Q: What does HSE06+SOC give for conduction-band electrons in bertrandite Be₄Si₂O₇(OH)₂?
A: The thermopower at 900 K for a doping level of 1e+18 cm⁻³ is -553 μV/K, the thermopower at 900 K for a doping level of 1e+19 cm⁻³ is -356 μV/K and the thermopower at 900 K for a doping level of 1e+20 cm⁻³ is -171 μV/K.

Q: What does r2SCAN+SOC give for conduction-band electrons in perovskite YGaO₃ (space group #62)?
A: The thermopower at 900 K for a doping level of 1e+18 cm⁻³ is -542 μV/K, the thermopower at 900 K for a doping level of 1e+19 cm⁻³ is -346 μV/K and the thermopower at 900 K for a doping level of 1e+20 cm⁻³ is -163 μV/K.